crystal  theory  remark  exchange rate per path for step descent at 25 °C [s⁻¹]  exchange rate per path for step descent at 100 °C [s⁻¹]  exchange rate per path for step descent at 250 °C [s⁻¹]  exchange rate per path for step descent at 400 °C [s⁻¹]
a single Mo adatom at an A step (with a square microfacet) of Cu(111)  transition-state theory on PBEsol with r2SCAN+rVV10's prefactor  the same calculation in r2SCAN+rVV10 missed its lab check on barriers; the adatom is metastable, as it's lower once it enters or rearranges the surface; the prefactor is assumed, and may be tenfold off  1e+09  4.1e+09  2e+10  4.9e+10